DFT results

compound, system, functional, remark, result
germanium at the Σ9 (114)[1-10] symmetric tilt grain boundary in bcc molybdenum, 1 solute atom per 0.84 nm², DFT-r2SCAN, not checked against measurements, energy change on moving the solute from a substitutional site in bulk Mo to its most stable site on either fracture surface -2.38 eV
Si3N4 on the polar faces of Al0.25Ga0.75N, "N atom (bonded to 1 H at 1.04 Å, 2 Si at 1.78 to 1.89 Å and 1 Ga at 2.19 Å; 3.2 Å from the defect's centre; 1.5 Å into the amorphous Si3N4 from the interface at the metal face (0001) of Al0.25Ga0.75N) at interstitial H (charge +1; 1.5 Å into the amorphous Si3N4 from the interface at the metal face (0001) of Al0.25Ga0.75N) in a stack", r2SCAN ΔSCF on HSE06 geometries, atoms' shifts narrowly missed their lab check; one small model of the interface, ΔEB(N 1s) relative to the same atom in the defect-free system 0.35 eV